Simulation summary

ordered Cd$_{0.5}$Zn$_{0.5}$S$_{0.5}$Se$_{0.5}$ (P3m1, No. 156), -1% biaxial strain in the (0001) plane
functional: PBE
minimum optical phonon frequency ω$_{min}$ at the Γ point (imaginary modes negative): 46.14 cm^-1

Sn$_3$Y (Fm-3m, No. 225), on the lattice of YCd3
functional: rev-vdW-DF2
minimum optical phonon frequency ω$_{min}$ at the Γ point (imaginary modes negative): 114.5 cm^-1

ordered Mg$_{0.25}$Zn$_{0.75}$S (P3m1, No. 156)
functional: PBEsol
minimum optical phonon frequency ω$_{min}$ at the Γ point (imaginary modes negative): 49.25 cm^-1
average ε$_∞$: 5.499
orientationally averaged refractive index in the long-wavelength limit: 2.345
optical anisotropy Δn (n$_e$ − n$_o$): -0.007

VNbC (P4/nmm, No. 129)
functional: MACE-MPA-0 (machine-learned potential)
minimum optical phonon frequency ω$_{min}$ at the Γ point (imaginary modes negative): 157.2 cm^-1

ZnNaAs (P4/nmm, No. 129), +1.5% biaxial strain in the (001) plane
functional: PBEsol
minimum optical phonon frequency ω$_{min}$ at the Γ point (imaginary modes negative): 51.96 cm^-1

HfSiS (P4/nmm, No. 129), -1% biaxial strain in the (001) plane
functional: PBEsol
minimum optical phonon frequency ω$_{min}$ at the Γ point (imaginary modes negative): 95.01 cm^-1

tiemannite (mercuric selenide), -1.2% biaxial strain in the (001) plane
functional: Stillinger-Weber (force field)
minimum optical phonon frequency ω$_{min}$ at the Γ point (imaginary modes negative): 217.3 cm^-1

VNb$_2$TaC$_3$ (R3m, No. 160)
functional: MACE-MPA-0 (machine-learned potential)
minimum optical phonon frequency ω$_{min}$ at the Γ point (imaginary modes negative): 78.00 cm^-1

Cu$_7$GeSi (P3m1, No. 156)
functional: PET-OMat-S (machine-learned potential)
minimum optical phonon frequency ω$_{min}$ at the Γ point (imaginary modes negative): 44.44 cm^-1

BiSbS$_3$, nanosheet
functional: PBEsol
minimum optical phonon frequency ω$_{min}$ at the Γ point (imaginary modes negative): 48.40 cm^-1

Ge3Si (P-6m2)
functional: PBE
minimum optical phonon frequency ω$_{min}$ at the Γ point (imaginary modes negative): 49.75 cm^-1

PtMoSe$_4$ (Cmmm, No. 65)
functional: SevenNet-l3i5 (machine-learned potential)
minimum optical phonon frequency ω$_{min}$ at the Γ point (imaginary modes negative): -52.76 cm^-1

Ga7P3Sb4 (R3m)
functional: PET-OMat-S (machine-learned potential)
minimum optical phonon frequency ω$_{min}$ at the Γ point (imaginary modes negative): 28.46 cm^-1

Ni$_2$PtFe (Pmma, No. 51)
functional: EAM (force field)
minimum optical phonon frequency ω$_{min}$ at the Γ point (imaginary modes negative): 80.12 cm^-1

ordered AlAs$_{0.75}$Sb$_{0.25}$ (R3m, No. 160)
functional: PBE
minimum optical phonon frequency ω$_{min}$ at the Γ point (imaginary modes negative): 48.33 cm^-1

Zn$_6$SeS$_2$Te$_3$ (P31m, No. 157)
functional: PBEsol
minimum optical phonon frequency ω$_{min}$ at the Γ point (imaginary modes negative): 47.02 cm^-1

Al$_2$BiScO$_6$ (P4/mmm, No. 123)
functional: PBEsol
minimum optical phonon frequency ω$_{min}$ at the Γ point (imaginary modes negative): -281.0 cm^-1

TiVHfO$_6$ (P3m1, No. 156)
functional: MACE-MPA-0 (machine-learned potential)
minimum optical phonon frequency ω$_{min}$ at the Γ point (imaginary modes negative): 40.21 cm^-1

tin monoselenide (SnSe) (Cmcm, No. 63), -1% uniaxial strain along [100]
functional: rVV10
minimum optical phonon frequency ω$_{min}$ at the Γ point (imaginary modes negative): -57.91 cm^-1

MgCuP (Pnma), +2% biaxial strain in the (100) plane
functional: PBEsol
minimum optical phonon frequency ω$_{min}$ at the Γ point (imaginary modes negative): 60.20 cm^-1

ordered Sc$_{0.5}$Al$_{0.5}$N (R-3m, No. 166)
functional: LDA
minimum optical phonon frequency ω$_{min}$ at the Γ point (imaginary modes negative): 223.7 cm^-1
average ε$_∞$: 8.052
orientationally averaged refractive index in the long-wavelength limit: 2.838
optical anisotropy Δn (n$_e$ − n$_o$): -0.023

Al$_2$GaAs$_3$ (P3m1, No. 156), +2.4% biaxial strain in the (0001) plane
functional: WC
minimum optical phonon frequency ω$_{min}$ at the Γ point (imaginary modes negative): 58.77 cm^-1

ε-iron monosilicide, +1.6% uniaxial strain along [111]
functional: PBE
minimum optical phonon frequency ω$_{min}$ at the Γ point (imaginary modes negative): 203.0 cm^-1

Ni$_2$CoFe (Pmm2, No. 25)
functional: EAM (force field)
minimum optical phonon frequency ω$_{min}$ at the Γ point (imaginary modes negative): 106.0 cm^-1

AlB2-type Al$_2$Th, +2.4% uniaxial strain along [0001]
functional: MACE-MPA-0 (machine-learned potential)
minimum optical phonon frequency ω$_{min}$ at the Γ point (imaginary modes negative): 137.2 cm^-1

HgZn$_5$Te$_6$ (P3m1, No. 156)
functional: Stillinger-Weber (force field)
minimum optical phonon frequency ω$_{min}$ at the Γ point (imaginary modes negative): 23.77 cm^-1

NiMo (P4/mmm, No. 123), +1.6% biaxial strain in the (001) plane
functional: LDA
minimum optical phonon frequency ω$_{min}$ at the Γ point (imaginary modes negative): 181.2 cm^-1

ordered Zn$_{0.5}$Hg$_{0.5}$Te (R3m, No. 160), -1% biaxial strain in the (0001) plane
functional: PBE
minimum optical phonon frequency ω$_{min}$ at the Γ point (imaginary modes negative): 27.63 cm^-1

InP (P63mc), on the lattice of InAs
functional: PBE
minimum optical phonon frequency ω$_{min}$ at the Γ point (imaginary modes negative): 55.28 cm^-1

ordered PbZr$_{0.5}$Hf$_{0.5}$O$_3$ (Pmm2, No. 25)
functional: SevenNet-l3i5 (machine-learned potential)
minimum optical phonon frequency ω$_{min}$ at the Γ point (imaginary modes negative): -49.10 cm^-1

Ga4TeSe2S (P3m1), -3% biaxial strain in the (0001) plane
functional: PET-MAD-S 1.6+D3(BJ) (machine-learned potential)
minimum optical phonon frequency ω$_{min}$ at the Γ point (imaginary modes negative): 18.78 cm^-1

Rb4TiSe4 (P-43m)
functional: PBEsol
minimum optical phonon frequency ω$_{min}$ at the Γ point (imaginary modes negative): 27.60 cm^-1
average ε$_∞$: 3.958